1. tetragonal WMo2Re [No. 123]: HSE computed energy gap 0.0 eV
2. K2CsOBr [P4/mmm]: DD-RSH-CAM computed energy gap 3.0 eV
3. orthorhombic YSc2In2N5 [No. 44]: r²SCAN computed energy gap 1.6 eV
4. tetragonal AgCd2AlSe4 [No. 121]: vdW-DF-cx computed energy gap 0.7 eV
5. TiMo [Cmme]: r²SCAN computed energy gap 0.0 eV
6. KRhO2 [R3m]: WC computed energy gap 1.4 eV
7. hexagonal HfTiCSb [No. 186]: HSE computed energy gap 0.0 eV
8. orthorhombic Cu2GeSe3 [Imm2], +1% biaxial strain in the (010) plane: DFT-LDA computed energy gap 0.0 eV; vs measured: unstrained Cu2GeSe3 (Imm2): band gap 0.78 eV (direct)
9. FeB-type MnB [No. 62], under biaxial strain of +2% in the (100) plane: HSE (remark: doubtful: it relaxed to a cell whose proportions differ from the given one's by over 8%) computed energy gap 0.0 eV; vs measured: unstrained MnB (Pnma): band gap 0 eV (a metal, no gap)
10. WTa2Mo6 [P-31m]: HSE computed energy gap 0.0 eV
11. GaAlPSb [P-4m2], at 4.5 GPa: MN15 computed energy gap 2.2 eV
12. wurtzite BeS [P63mc]: HSE computed energy gap 4.6 eV; vs measured: BeS (F-43m): band gap 5.5 eV